First-principles data

With r2SCAN, we obtain for rhombohedral lanthanum aluminium oxide (strained +0.75% in shear between [1-100] and [11-20]) (remark: doubtful: the cell may not be fully relaxed) a shortest center-to-vertex distance in the O coordination polyhedron of 1.900 Å and a largest O–ligand distance in the first coordination shell of 1.905 Å.

With HSE06, we obtain for Ba4CaSe5 (R-3m) (strained +2.25% in shear between [0001] and [1-100]) a computed band gap Eg of 2.6 eV.